Formula  Space group  System  Method  Remark  Lowest plasmon energy for the most conductive or the average polarisation [eV]
Ti₆Ni₇  #139  wavelength: 633, thickness: 10  r2SCAN, for the best-conducting or the mean polarisation  above a zero of ε1 at 1.70 eV that is too damped to count  15.18
AlNb₃N₄  #221  -  r2SCAN, for the best-conducting or the mean polarisation  above a zero of ε1 at 3.52 eV that is too damped to count  15.21
Rh₇Ir₂  #164  -  r2SCAN, for the best-conducting or the mean polarisation  -  9.17
ScTiN  #26  -  r2SCAN, for the best-conducting or the mean polarisation  above a zero of ε1 at 0.23 eV that is too damped to count  14.53
Nb₂Se  #129  -  r2SCAN+rVV10, for the best-conducting or the mean polarisation  above a zero of ε1 at 0.85 eV that is too damped to count  21.23
ScHfTi2Sb2  I4mm  -  r2SCAN, for the best-conducting or the mean polarisation  above a zero of ε1 at 0.41 eV that is too damped to count  17.20
Sr₂Y₃Te₆  #12  -  r2SCAN+rVV10, for the best-conducting or the mean polarisation  -  1.00
Sc₂N  #227  -  r2SCAN+rVV10, for the best-conducting or the mean polarisation  above a zero of ε1 at 0.70 eV that is too damped to count  12.27
Zr₆MnBi₂  #189  -  r2SCAN+rVV10, for the best-conducting or the mean polarisation  above a zero of ε1 at 0.66 eV that is too damped to count  16.53
LaPdSn  Pnma  wavelength: 800, thickness: 10  PBEsol, for the best-conducting or the mean polarisation  above a zero of ε1 at 0.83 eV that is too damped to count  12.15
CrB-type HfAl  -  -  r2SCAN, for the best-conducting or the mean polarisation  above a zero of ε1 at 3.17 eV that is too damped to count  17.15
Ta₃Al  #223  -  r2SCAN, for the best-conducting or the mean polarisation  above a zero of ε1 at 1.17 eV that is too damped to count  19.71